formula  space group  functional  remark  energy of formation [eV/atom]
HgZn3STe3  R3m  DFT (r2SCAN)  -  -0.49
Hg3S2Se  P6_3mc  rSCAN  doubtful: it includes the strain energy of another functional's geometry  -0.21
VCo7  P-6m2  SevenNet-l3i5 (machine-learned potential)  -  -0.09
Mg2Pd5P2  P4/mmm  DFT (r2SCAN)  -  -0.68